Crystal; Symmetry; Theory; Result
potassium zinc arsenide (K4ZnAs2); R-3m; PBE; highest phonon frequency at q = 0 for the cell used in the calculation 309.8 cm-1
GaCs2BSe6; P21; SevenNet-0 (machine-learned potential); "highest phonon frequency at q = 0 for the cell used in the calculation 509.0 cm-1; energy of mixing ΔE_mix (reference states: CsBSe3 and CsGaSe3, both in space group P21/c) 4.762 meV atom⁻¹"